Compound; Symmetry; System; Theory; Remark; Result
N on O's site near the interface of amorphous HfO2 on amorphous InGa3Zn2O8; -; 0.1 Å into the amorphous InGa3Zn2O8 from interface 1, at a site bonded to 2 Hf + 1 In, Fermi level at the VBM of amorphous InGa3Zn2O8, against N2 molecules and O2 molecules; r2SCAN meta-GGA; "one site in one model; includes a wider rearrangement of the stack; not converged with the cell's size; not checked against measurements"; "formation energy (charge +5) -4.08 eV; formation energy (charge +4) -3.01 eV; formation energy (charge +3) -1.76 eV; formation energy (charge +2) 0.26 eV; formation energy (charge -1) 6.40 eV"
Al₈SbAs₇; F4̄3m, no. 216; interstitial Ru (Ruᵢ), ordered alloy; DD-RSH-CAM; "a lower state may be missing; less sure for a partly filled d or f shell; a charge may not be stable; this method missed its lab check"; "transition level above valence band (+2/+1) 0.26 eV; transition level below conduction band (+2/+1) 1.53 eV"
diamond (111) face with all other surface sites capped by H atoms; -; reaction SiH3* → SiH3(g) (desorption of a radical) at a surface C atom, H on an adjacent C, 0.88 nm² surface cell; ωB97M-V//r2SCAN+rVV10; not checked against measurements; desorption energy 3.53 eV
hydroxylated monoclinic ZrO₂ (1̄11) facet with 4.5 μ-OH groups per nm²; -; "surface Zr atom (bonded to 6 O, and to Br of the adsorbate; 1.6 Å below the adsorbate-free surface's top heavy atom) beside intact adsorbed HBr, adsorption density 0.75 nm⁻²"; r2SCAN ΔSCF on r2SCAN+rVV10 geometries; "its lab check passed, but had no case like this; its calibration, in a metal, may not carry over; at best metastable, as a reacted form is lower; less sure for a transition metal in a compound"; core-level Zr 3d5/2 binding energy (from the vacuum level of the adsorbate-free surface, calibrated to one measured line) 185.89 eV
ceria (CeO₂); Fm3̄m, no. 225; interstitial Co (Coᵢ); r2SCAN meta-GGA; this charge state isn't settled; Bader charge of the Co atom (defect charge +5) 1.48 e
substitutional P at the Si site 3.4 Å below the Si/Ti-terminated TiSi(210) surface; -; b shortest, a longest axis (b < c < a); rev-vdW-DF2; this method missed its lab check on pure metals; "substitution energy (P taken from gaseous PH3 minus 3/2 H2, Si returned to solid Si) -0.92 eV; segregation energy (from the like site 5.0 Å deep, negative if this site is favored) -0.07 eV"
aqueous-phase Ge–O bond scission in the cluster model Ge(GeH₃)₂(OH)–OGeH₃ of native GeOx, etchant HCl; -; associative mechanism, 3 additional explicit waters, preformed etchant complex at 1 mol/L; PBE0-D3(BJ)/SMD//B3LYP-D4; this method missed its lab check; "Gibbs energy of the reactant complex relative to the separated reactants (25 °C) 3.9 kJ/mol; Gibbs energy of the first transition state relative to the separated reactants (Ge-Cl forms and H transfer, 25 °C) 19.9 kJ/mol; Gibbs energy of the intermediate relative to the separated reactants (adduct, 25 °C) 11.1 kJ/mol; Gibbs energy of the product complex relative to the separated reactants (25 °C) -7.6 kJ/mol"
amorphous In-Ga-Zn oxide (In:Ga:Zn = 2:1:3); -; O atom (neighbours Ga at 1.90 Å (which has 5 O), Zn at 1.99 Å (4 O), Zn at 2.03 Å (4 O), In at 2.61 Å (6 O)), defect-free, quenched sample 1, 1 eV broadening, energy scale calibrated to ZnO's measured peak; LAK with a full core hole on r2SCAN geometries; "such values missed their lab check; a learned potential made the glass"; "onset of the O K-edge absorption (where the cross-section reaches 0.25 Mb) 532.03 eV; centroid of the O K-edge absorption (over 528 to 548 eV) 538.28 eV; peak energy of the O K-edge absorption (1st of 3 peaks) 534.5 eV; peak energy of the O K-edge absorption (2nd of 3 peaks) 537.2 eV; peak energy of the O K-edge absorption (3rd of 3 peaks) 545.2 eV"
reaction Ru(cymene)(chd)* → Ru(cymene)* + chd* on Ru(0001) precovered with 5.7 NH per nm²; -; 1.59 nm² cell, chd: 1,3-cyclohexadiene, cymene: p-cymene; harmonic transition-state theory on RPBE//rev-vdW-DF2; "the barrier may be too high, as the path starts above the reactants' lowest state; may be too fast, as any rise to the separated fragments isn't counted; the reactant is unbound in this method, so this means little"; "log10 of the forward rate constant in s⁻¹ (200 °C) -22.4; log10 of the forward rate constant in s⁻¹ (300 °C) -16.3; log10 of the forward rate constant in s⁻¹ (400 °C) -12.0"
Ge(110):H (1 H per top Ge); -; "etch step (*Ge)(*GeH)Ge(OH)2 + H2O(g) + NH3(g) → (*Ge)Ge(OH)3 + *GeH2 + NH3(g) (H2O breaking the Ge-Ge chain bond, with NH3 as the proton's relay; once the site has reacted with 1 H2O), 1.36 nm² supercell"; r2SCAN+rVV10; this method missed its lab check on barriers; "activation barrier (from the adsorbed state) 1.65 eV; transition-state energy (relative to the separated reactants) 0.64 eV; reverse barrier (from the adsorbed products) 0.41 eV"
beta-gallium oxide; -; Cl-Li pair (Cl_O–Li_Ga), charge 0, spin 1/2, on the Ga site with 4 O at a mean 1.84 Å and the O site with 3 Ga at a mean 1.91 Å, about C1 symmetry, nucleus: O with 1 Li at 1.88 Å and 2 Ga at 1.89 to 2.00 Å, with the most spin; r2SCAN on HSE06 geometries; in a test radical the isotropic part was over 25% off the all-electron value; "isotropic ¹⁷O hyperfine coupling a -99.8 MHz; axial ¹⁷O hyperfine coupling b (A∥ = a + 2b) -112 MHz"
orthorhombic antimony trisulfide; -; substitutional W on the Sb site (W_Sb), 4c site, 5 sulfur neighbours, average distance 2.70 Å, chemical potentials fixed at the pure-element values; rev-vdW-DF2 with HSE06 band edges; not checked against measurements; "formation energy with Fermi level in mid gap 0.71 eV; most stable charge with Fermi level in mid gap 2 e"